{"compound": "β-silicon nitride", "system": "Cd_{Si}, charge 0, spin 1, about Cs symmetry, nucleus: N with 3 Si at 1.72 to 1.73 Å, 4.8 Å from the atom with the most spin, mean of 2 alike", "method": "HSE06", "nitrogen-14 hyperfine interaction tensor eigenvalue closest to zero [MHz]": 0.05, "¹⁴N A-tensor eigenvalue of intermediate magnitude [MHz]": 0.09, "largest-magnitude principal value of the ¹⁴N hyperfine tensor [MHz]": 5.01, "part of the ¹⁴N hyperfine constant a_iso due to core-electron spin polarization [MHz]": -1.55}
{"compound": "c-boron nitride", "system": "Si_{B}-V_{N} complex, charge +1, spin 1/2, about Cs symmetry, nucleus: N with 3 B at 1.55 to 1.58 Å and 1 Si at 1.81 Å, 2.97 Å from the atom with the most spin, mean of 2 alike", "method": "HSE06", "nitrogen-14 hyperfine interaction tensor eigenvalue closest to zero [MHz]": 8.39, "¹⁴N A-tensor eigenvalue of intermediate magnitude [MHz]": 8.57, "largest-magnitude principal value of the ¹⁴N hyperfine tensor [MHz]": 12.7, "part of the ¹⁴N hyperfine constant a_iso due to core-electron spin polarization [MHz]": -1.08}
{"compound": "wurtzite GaN", "space_group": "P63mc", "system": "Au on Ga's site, charge +1, spin 3/2, about C3v symmetry, nucleus: N with 3 Ga at 1.95 to 1.96 Å and 1 Au at 2.12 Å, 2.12 Å from the atom with the most spin, mean of 4 alike", "method": "HSE06", "nitrogen-14 hyperfine interaction tensor eigenvalue closest to zero [MHz]": 2.23, "¹⁴N A-tensor eigenvalue of intermediate magnitude [MHz]": 2.55, "largest-magnitude principal value of the ¹⁴N hyperfine tensor [MHz]": 20.6, "part of the ¹⁴N hyperfine constant a_iso due to core-electron spin polarization [MHz]": -7.92}
{"compound": "orthorhombic disilicon dinitride oxide", "space_group": "No. 36", "system": "N_{O}-N_{O} complex, charge -1, spin 1/2, about Cs symmetry, nucleus: N with 2 Si at 1.70 Å, part of the defect and with the most spin", "method": "HSE06", "remark": "this charge is never the stable one", "nitrogen-14 hyperfine interaction tensor eigenvalue closest to zero [MHz]": -11.4, "¹⁴N A-tensor eigenvalue of intermediate magnitude [MHz]": -12.8, "largest-magnitude principal value of the ¹⁴N hyperfine tensor [MHz]": 102, "part of the ¹⁴N hyperfine constant a_iso due to core-electron spin polarization [MHz]": -37.6}
{"compound": "wurtzite aluminum nitride", "system": "Mg_{Al}-V_{N} complex, charge +1, spin 1/2, about Cs symmetry, nucleus: N with 4 Al at 1.85 to 1.91 Å, 1.85 Å from the atom with the most spin, mean of 2 alike", "method": "HSE06", "nitrogen-14 hyperfine interaction tensor eigenvalue closest to zero [MHz]": 4.04, "¹⁴N A-tensor eigenvalue of intermediate magnitude [MHz]": 4.11, "largest-magnitude principal value of the ¹⁴N hyperfine tensor [MHz]": 9.20, "part of the ¹⁴N hyperfine constant a_iso due to core-electron spin polarization [MHz]": -1.52}